Q: What does r²SCAN on r²SCAN+rVV10 geometries give for an F atom (bonded to 2 Mg of the surface) of reacted F2 (split into 2 × F (on Mg)) on clean (100)-oriented MgO surface (areal coverage of 0.71 per square nanometer) (remark: other products may be lower)?
A: The Bader charge of F (ground state) is -0.88 e, the Bader charge of F (with the core hole, counting its charge) is -0.02 e and the adsorbate's gain of Bader electrons with the core hole (which overstates the charge transfer) is 0.15.

Q: What does HSE06 ΔSCF on r²SCAN+rVV10 geometries give for a Cl atom (in Cl3H2MoN; bonded to Mo; one of 2 alike) of the adsorbed product of the step O-MoCl4* + NH3 → O-MoCl3(NH2)* + HCl (earlier: MoCl5 binds at O-H and loses Cl as HCl) on α-cristobalite SiO$_{2}$(101) surface with 4.9 single silanol groups per nm² (areal coverage of 0.61 per square nanometer) (remark: not checked against measurements; the product may have lower forms)?
A: The core-level Cl 2p3/2 binding-energy shift (relative to Cl bonded to H in gaseous HCl) is -2.22 eV.

Task: estimate the ωB97M-V/SMD//B3LYP-D4 with no outer waters result for [Ce(NH$_{2}$O)(H$_{2}$O)$_{6}$]²⁺(aq) (distorted dodecahedral, doublet, ligand bound by 1 O on N and 1 amine N; ligand, in any protonation state: hydroxylamine).
Answer: HOMO energy -8.550 eV, LUMO energy (may be a diffuse state) 0.247 eV, continuum solvation energy -951.1 kJ/mol and dipole moment (about the center of mass) 15.16 D

Q: What does r²SCAN with semicore states give for an In atom (bonded to 6 O at 2.07 to 2.28 Å) (the lower in coupling of 2 such) in amorphous In2O3 (defect-free, quenched sample 2) (remark: such values missed their lab check, which had only other elements; a learned potential made the glass)?
A: The quadrupole coupling C_Q of ¹¹⁵In is -113 MHz.

Q: What does DFT (r2SCAN) give for a Ga atom (neighbours O at 1.83, 1.86 and 1.96 Å; H at 1.55 Å; nearest metal Ga at 3.06 Å; 1.55 Å from the defect) at an O vacancy holding one H (charge -1; as H on metal; the missing O was bonded to 2 Ga and 1 Zn; nearest metals Ga at 2.0 Å, Ga at 2.2 Å, In at 2.6 Å, Zn at 2.6 Å and Ga at 3.3 Å) in low-density a-InGaZnO$_{4}$ (ρ = 5.24 g/cm³) (remark: such values missed their lab check; a learned potential made the glass; it may ionize in a larger cell; metals trap two of the electrons, and in HSE06 such forms are almost never as stable as charge +1)?
A: The quadrupole coupling C_Q of ⁷¹Ga is -25.6 MHz and the field-gradient asymmetry η is 0.74.

Q: What does one-shot HSE06 on r²SCAN+rVV10 orbitals and geometries give for a substrate-free HfO$_{2}$ film 8 cation layers thick, cut parallel to the (100) plane of the tetragonal P42/nmc crystal (Miller indices referred to a 3.6 × 3.6 × 5.2 Å cell, 4 H$_{2}$O adsorbed per 37 Å² surface cell on each side) (remark: not checked against measurements; it may have no barrier to the lower form; some molecules are loosely bound and turn easily; sensitive to the arrangement of H; only metastable; the k-mesh can miss a band edge)?
A: The electron affinity (from the bulk band edge, face with the higher vacuum level) is 1.72 eV and the electron affinity (from the bulk band edge, face with the lower vacuum level) is 1.14 eV.

Q: What does ωB97M-V//ωB97X-D3(BJ) give for the process Mo(O)H(g) + e⁻ → MoH(g) + O⁺(g) + 2e⁻ (remark: not checked against measurements)?
A: The thermochemical threshold energy at 0 K is 19.59 eV.

Task: estimate the a collision-limit estimate on PBE0-D3(BJ) result for the gas-phase reaction BF3(NH3) → BF3 + NH3 (remark: not checked against measurements).
Answer: log10 of an upper bound on the high-pressure rate constant in s⁻¹ (200 °C) 7.9, log10 of an upper bound on the high-pressure rate constant in s⁻¹ (300 °C) 9.5 and log10 of an upper bound on the high-pressure rate constant in s⁻¹ (400 °C) 10.7

Q: What does RPBE on rescaled rev-vdW-DF2 geometries give for Ni in place of one Pt atom 2.3 Å below the Pt(111) surface (remark: the same calculation in rev-vdW-DF2 missed its lab check on pure metals; magnetic, but relaxed without spin; reference state: magnetic, but relaxed without spin)?
A: The segregation energy (from the like site 4.6 Å deep, negative if this site is favored) is -0.03 eV.

Task: estimate the hybrid DFT (HSE06) result for an O atom (bonded to 3 Al at 1.78 to 2.00 Å; 6.4 Å from the defect's centre; 5.0 Å into the amorphous Al2O3 from the interface at the Ga face (0001) of Al0.25Ga0.75N) at an O vacancy (charge 0; 3.2 Å into the amorphous Al2O3 from the interface at the N face (000-1) of Al0.25Ga0.75N) in a stack of Al2O3 on Al0.25Ga0.75N(0001) (remark: one small model of the interface; the glass has partly ordered).
Answer: intrinsic-atomic-orbital (IAO) charge of O (ground state) -0.90 e

Task: estimate the PBEsol + dilute-defect thermodynamics with r²SCAN vibrations result for a V$_{\mathrm{Al}}$ center in Os$_{2}$Al$_{3}$ (space group #139) (Wyckoff site of multiplicity 2 (4/mmm)) (remark: the same calculation in r2SCAN missed its lab check on diffusion in compounds; uses lower magnetic states in which it wasn't relaxed).
Answer: log10 of the equilibrium concentration per lattice site at 400 °C (stoichiometric crystal) -28.0, log10 of the equilibrium concentration per lattice site at 400 °C (0.2 at.% excess Al) -31.4 and log10 of the equilibrium concentration per lattice site at 400 °C (0.2 at.% excess Os) -24.7

Q: What does DFT (r2SCAN) give for vacancy-assisted diffusion of substitutional gold on iridium sites in iridium (path: the lowest for long-range travel) (remark: the same calculation in PBEsol missed its lab check)?
A: The lowest principal value of the saddle's elastic dipole less the ground state's orientation average (positive if it expands the crystal) is -1.9 eV, the middle principal value of the saddle's elastic dipole less the ground state's orientation average (positive if it expands the crystal) is 6.9 eV and the highest principal value of the saddle's elastic dipole less the ground state's orientation average (positive if it expands the crystal) is 20.4 eV.

Task: estimate the DD-RSH-CAM result for a H$_{\mathrm{As}}$ center in aluminum arsenide.
Answer: distance from the H atom to its nearest neighbour, Al (charge +2) 1.92 Å, displacement of the H atom from the lattice site (charge +2) 0.93 Å, distance from the H atom to its nearest neighbour, Al (charge 0) 1.68 Å, displacement of the H atom from the lattice site (charge 0) 1.35 Å, distance from the H atom to its nearest neighbour, Al (charge -1) 1.77 Å and displacement of the H atom from the lattice site (charge -1) 1.26 Å

Q: What does PBE0-D3(BJ)//ωB97X-D3(BJ) give for gaseous GaCl(NEtMe) (name: chloro(ethylmethylamido)gallium) (remark: not checked against measurements; the ion is at best metastable)?
A: The adiabatic ionization energy is 6.93 eV.

Task: estimate the PBEsol on HSE06 geometries result for As on Si's site next to Zn on Si's site in diamond cubic Si (space group Fd-3m) (charge +1, spin 1, about C3v symmetry, nucleus: Si with 4 Si at 2.35 to 2.37 Å, 3.86 Å from the atom with the most spin, mean of 6 alike) (remark: the ground state is unsure; probably depends on the cell's size; the isotropic part lacks core polarization).
Answer: isotropic ²⁹Si hyperfine coupling a -1.44 MHz and axial ²⁹Si hyperfine coupling b (A∥ = a + 2b) -1.68 MHz

Task: estimate the PBEsol on rescaled r²SCAN geometries result for a free-standing 1.25 nm diameter [100] nanowire of NbAs (space group I41md) (24 atoms per repeat, as Nb12As12) (remark: this method missed its lab check on elements' work functions; partly reconstructed from the ideal cut).
Answer: work function 4.39 eV

Q: What does r²SCAN+rVV10 give for (Zn, Ti)-codoped w-GaN with Zn on 8.33% and Ti on 8.33% of cation sites (zero stress, single Ga$_{40}$Zn$_{4}$Ti$_{4}$N$_{48}$ SQS, monodomain state)?
A: The clamped-ion piezoelectric constant e33 is -0.96 C/m², the internal-strain part of the piezoelectric constant e33 is 1.86 C/m² and the clamped-ion elastic constant C33 is 440 GPa.

Q: What does hybrid DFT (HSE06) give for Bi on Si's site in beta-Si3N4 (space group P63/m)?
A: The distance from the Bi atom to its nearest neighbour, N (charge +1) is 2.00 Å, the displacement of the Bi atom from the lattice site (charge +1) is 0.12 Å, the distance from the Bi atom to its nearest neighbour, N (charge -1) is 2.13 Å, the displacement of the Bi atom from the lattice site (charge -1) is 1.84 Å, the distance from the Bi atom to its nearest neighbour, N (charge -2) is 2.17 Å and the displacement of the Bi atom from the lattice site (charge -2) is 2.01 Å.

Task: estimate the r²SCAN-D4//ωB97X-D3(BJ) result for the gas-phase dissociative electron attachment e⁻ + SnMe3(CF3) → SnMe2(CF3) + CH3⁻ (remark: not checked against measurements).
Answer: thermochemical threshold energy at 0 K 2.83 eV

Task: estimate the harmonic transition-state theory on optB88-vdW//rev-vdW-DF2 result for the dissociation of adsorbed Al(CH$_{3}$)I$_{2}$ into adsorbed AlI$_{2}$ and CH$_{3}$ on the Al-terminated Al$_{3}$Ta(110) surface (remark: the same calculation in rev-vdW-DF2 missed its lab check on barriers; the saddle has no imaginary mode on a rigid slab).
Answer: log10 of the forward rate constant in s⁻¹ (200 °C) 5.2, log10 of the forward rate constant in s⁻¹ (300 °C) 6.5, log10 of the forward rate constant in s⁻¹ (400 °C) 7.4, log10 of the backward rate constant in s⁻¹ (300 °C, per site at unit coverages) 9.8 and log10 of the reaction probability per collision from the gas (300 °C) 0.0

Q: What does ωB97M-V//ωB97X-D3(BJ) give for the gas-phase ion-pair formation e⁻ + Ir(acac)(C2H4) → Ir(acac)⁻ + C2H4⁺ + e⁻ (acac: acetylacetonato) (remark: not checked against measurements; a ground state's spin is unsure)?
A: The thermochemical threshold energy at 0 K is 11.98 eV.

Q: What does r²SCAN + Landauer transport give for O at the Σ5 (210)[001] symmetric tilt grain boundary in fcc Rh (interstitial, 1.24 solute atoms per nm²) (remark: this method missed its lab check on pure metals' clean boundaries; may not be converged)?
A: The specific resistance added to the clean boundary's is 0.027 fΩ m², the specific resistance is 0.335 fΩ m², the mean electron reflection probability is 44.1 % and the Landauer conductance per area is 1.316 ×10¹⁵ S/m².

Task: estimate the r²SCAN+rVV10 result for polar o-HfO$_{2}$ with 6.25% of the cations replaced by Ti ((111) film, -1% biaxial strain, Hf$_{30}$Ti$_{2}$O$_{64}$ SQS cell, single domain, axis 1 = long axis, axis 3 ∥ P (fluorite reference)) (remark: not checked against measurements).
Answer: piezoelectric constant e33 -1.59 C/m², piezoelectric constant e31 -1.67 C/m², piezoelectric constant e32 -1.64 C/m², piezoelectric constant e15 -0.27 C/m² and piezoelectric constant e24 0.70 C/m²

Q: What does optB88-vdW on rev-vdW-DF2 geometries give for an ordered monolayer of the carboxylic acid C19H38O2 (R-COOH → RCOO* + ½ H2, R = octadecyl) on bare Mo(110) substrate (coverage 4.09 molecules nm⁻², 2 per surface cell) (remark: not checked against measurements; a carboxylate has bent over, and binds through its carbon too)?
A: The reaction energy per molecule (from the uncoated surface and the gas, negative if favourable) is -4.45 eV.